Computed values

compound & space group & theory & remark & energy of mixing from NaI and NaH in the Fm-3m structure [meV/atom] \\
\hline
Na4HI3 & Pm-3m & PET-OMAD-S (machine-learned potential) & doubtful: the cell and its end members may not have kept one structure & 100.4 \\
Na4H3I & Pm-3m & GGA-PBE & doubtful: the cell and its end members may not have kept one structure & 214.9 \\